Task: estimate the rev-vdW-DF2 result for AlCl2F* on Al/Ni-terminated NiAl(110) (remark: this method missed its lab check on binding energies).
Answer: adsorption Gibbs free energy ΔG_ads(T, p) at T = 200 °C and p = 10 Pa, harmonic approximation -0.47 eV, adsorption Gibbs free energy ΔG_ads(T, p) at T = 300 °C and p = 10 Pa, harmonic approximation -0.21 eV and adsorption Gibbs free energy ΔG_ads(T, p) at T = 400 °C and p = 10 Pa, harmonic approximation 0.04 eV

Task: estimate the optB88-vdW//rev-vdW-DF2 result for CH3Cl adspecies on the Si-terminated (011) surface of IrSi (cell axes b < a < c) (remark: the same calculation in rev-vdW-DF2 missed its lab check).
Answer: Ead (negative = bound) -0.49 eV and formation energy w.r.t. CH4(g) + HCl(g) + H2(g) 0.33 eV

Q: What does r2SCAN+rVV10//rev-vdW-DF2 give for an atomic hydrogen overlayer on the Si/Ti-terminated (131) surface of C54-phase TiSi2 (a < b < c setting) (in-plane cell area 1.11 nm²) (remark: not checked against measurements; the surface itself rearranges)?
A: The average formation energy per adsorbed species at 21.7 per square nanometre, relative to H2 in the gas phase is -0.14 eV and the average formation energy per adsorbed species at 23.5 per square nanometre, relative to H2 in the gas phase is -0.09 eV.

Task: estimate the rev-vdW-DF2 result for the reaction Sc(Cp)* → Sc(cyclo[CCHCHCHCH])* + H* on Sc/Si-terminated ScSi(010) (axes c < a < b) (remark: this method missed its lab check; the program warned about an electronic state).
Answer: Ea from the adsorbed reactant 0.82 eV

Q: What does transition-state theory on optB88-vdW//r2SCAN+rVV10 give for the reaction C4H9* + H2O → C4H10 + OH* at a full inhibitor layer of butanethiol (bound by BuSH → C4H9* + S* + ½ H2; 2.7 per nm²) on bare (110) face of tungsten (1.48 nm² supercell, gas pressure 10 Pa) (remark: r2SCAN+rVV10 missed its lab check on layers' densities and losses; includes a rearrangement of the surface; the loss may only thin the layer)?
A: The log10 of the net rate per site in s⁻¹ at 150 °C, ignoring competing reactions is -2.6, the log10 of the net rate per site in s⁻¹ at 250 °C, ignoring competing reactions is -1.8, the log10 of the net rate per site in s⁻¹ at 350 °C, ignoring competing reactions is -1.3 and the log10 of the net rate per site in s⁻¹ at 450 °C, ignoring competing reactions is -0.9.

Task: estimate the DFT-PBEsol result for Au6 cluster on Pt(111) (most stable configuration found, no reaction with the surface) (remark: the same calculation in r2SCAN+rVV10 missed its lab check; a larger cell may hold a lower, longer shape).
Answer: per-atom dissociation energy of the supported cluster into isolated adatoms 0.34 eV, reaction energy for cluster(N) → cluster(N−1) + isolated adatom, all adsorbed 0.52 eV, excess energy per atom relative to the bulk metal 0.17 eV, Eb = (E_slab + n E_atom − E_cluster/slab)/n 3.56 eV, E_frag (4 + 2 atoms, fragments adsorbed) 0.79 eV and E_frag (3 + 3 atoms, fragments adsorbed) 0.85 eV

Q: What does RPBE//r2SCAN+rVV10 give for the etch step (*N)2(*NH)Si(NH2) + HCl(g) → (*N)(*NH)SiCl(NH2) + *NH (HCl breaking the Si-N back bond (to *N)) on β-Si3N4(0001) with surface densities of 6.0 NH2/nm² and 6.0 NH/nm² (surface area of 1.50 nm² per cell) (remark: not checked against measurements)?
A: The reaction energy referenced to the separated reactants is 0.95 eV.

Task: estimate the RPBE ΔSCF on r2SCAN+rVV10 geometries result for a C atom (in C4H12N2Si; bonded to 3 H and N; one of 4 alike) of reacted SiH2(NMe2)2 (split into C4H12N2Si (on Rh) and 2 × H (on Rh)) on adsorbate-free Rh (111) facet (at a coverage of 1.01/nm²) (remark: not checked against measurements; other products may be lower; the hole is probably overscreened in this small cell; a charge-transfer final state, so the main line may lie higher).
Answer: core-level C 1s binding-energy shift (relative to C bonded to 3 H and N in gaseous SiH2(NMe2)2, after adding the adsorbate-free surface's work function) -0.06 eV